At the DFT-r2SCAN level, Ru (space group P63/mmc) (under a constant hydrostatic pressure of 4 GPa, in tension along [2-1-10], other stresses relaxed, stress and strain counted from the hydrostatic state) shows a length of the most stretched Ru–Ru bond at 12.5% tensile strain of 3.030 angstrom, a length of the most stretched Ru–Ru bond at 13.8% tensile strain of 3.064 angstrom and a length of the most stretched Ru–Ru bond at 15% tensile strain of 3.097 angstrom.